Computed values

the Ba2TeF2 (101) surface [I4/mmm, #139] (outermost layer half a plane of Te, subsurface F, from the bulk band edges) was studied in HSE06, where its conduction band minimum below the vacuum level equals 2.30 eV. Within r2SCAN+rVV10, the laurionite-type barium hydroxide iodide (101) surface (outermost layer I, subsurface H, from the bulk band edges) is found to have a conduction band minimum below the vacuum level of 1.46 eV.